crystal	space group	system	functional	volume per atom [A^3/atom]
Sr₃W₂O₉	R-3c	-	PET-MAD-S 1.6 (machine-learned potential)	13.3
HgZnSe₂	P6₃mc	P3m1 order with 50% unlike pairs	PET-MAD-S 1.6 (machine-learned potential)	26.1
Sc₂AlN₃	P-3m1	-	rVV10	10.6
SnSiC₂	P-4m2	-	PBE	13.2
Co₃Ge₂	P-6m2	-0.75% uniaxial strain along [0001]	PBEsol	12.5
ZrTiSiGe	Pmm2	-	r²SCAN	17.2
Dy₂FeC₄	Ibam	-	PBE	12.9
Hf₂Ti₅IrSi₈	Pm	+3.6% biaxial strain in the (010) plane	PBEsol	15.5
Ti2N2ClBr	Pmm2	-	PBE+D3(BJ)	17.3
P₂TeO₈	Pnnm	-	PBE	12.9
CdMg2Bi2	P-3m1	-	r²SCAN	28.7
Co6Pd	P-3m1	-1.5% biaxial strain in the (0001) plane	MEAM (force field)	11.5